Computed values

DFT (PBEsol) run on tetragonal Ag3 Hf1 Ti2 (P4/mmm) finished: density of states within about 0.2 eV of the Fermi level = 1.161 states/eV per atom
mBEEF run on W2CuAl5 (P4/mmm) finished: density of states within about 0.2 eV of the Fermi level = 0.113 states/eV per atom
optB88-vdW run on ThSi2-type yttrium disilicide (I41/amd) finished: density of states within about 0.2 eV of the Fermi level = 0.368 states/eV per atom
DFT-LDA run on Mn2Al (I4/mcm) (remark: not the ground state; doubtful) finished: density of states within about 0.2 eV of the Fermi level = 1.111 states/eV per atom
HSE06 hybrid DFT run on hexagonal Au3 W1 (P63/mmc) finished: density of states within about 0.2 eV of the Fermi level = 0.518 states/eV per atom
DFT-LDA run on monoclinic Se4 Ti1 Zr1 (P2/m), (100)-plane biaxial strain: +3% (remark: doubtful: the average over energy may be far from the value at the Fermi level itself, and can even change the other way) finished: density of states within about 0.2 eV of the Fermi level = 0.278 states/eV per atom
DFT (PBEsol) run on NiZn5 (R32) finished: density of states within about 0.2 eV of the Fermi level = 0.321 states/eV per atom
DFT-LDA run on orthorhombic Al2 Mo1 (Cmmm) finished: density of states within about 0.2 eV of the Fermi level = 0.717 states/eV per atom
DFT-LDA run on trigonal Al2 B1 (P-3m1) finished: density of states within about 0.2 eV of the Fermi level = 0.265 states/eV per atom
HSE06 hybrid DFT run on monoclinic Ba4 P1 Pt1 (P2/m), (010)-plane biaxial strain: +1% finished: density of states within about 0.2 eV of the Fermi level = 0.528 states/eV per atom
DFT (PBEsol) run on trigonal As1 B3 In1 P3 (P3m1) finished: density of states within about 0.2 eV of the Fermi level = 0.196 states/eV per atom
MS-B86bl run on tetragonal Al2 Ru3 Ta1 (P4/mmm) finished: density of states within about 0.2 eV of the Fermi level = 0.366 states/eV per atom
MS-PBEl run on Mg3Sc3Pt2 (P-62m) (remark: doubtful) finished: density of states within about 0.2 eV of the Fermi level = 0.700 states/eV per atom
r2SCAN+D3(BJ) run on antiperovskite Sc3InN, -3% [111] uniaxial strain finished: density of states within about 0.2 eV of the Fermi level = 0.453 states/eV per atom, energy relative to the unstrained cell = 11.41 meV/atom, uniaxial stress, positive in tension = -7.091 GPa
DFT (PBEsol) run on rhombohedral Ba1 Ga2 Pt1 (R-3m) finished: density of states within about 0.2 eV of the Fermi level = 0.796 states/eV per atom, mean Fermi velocity = 4.501 10⁵ m/s, shear modulus (Hill average) = 28.64 GPa, Young's modulus (Hill average) = 75.24 GPa, elastic constant C11 = 140.1 GPa, elastic constant C12 = 65.14 GPa
HSE06 hybrid DFT run on orthorhombic Rh5 Ta3 (Cmmm), (001)-plane biaxial strain: -1.6% finished: density of states within about 0.2 eV of the Fermi level = 0.473 states/eV per atom, energy relative to the unstrained cell = 7.628 meV/atom, mean in-plane stress, positive in tension = -5.185 GPa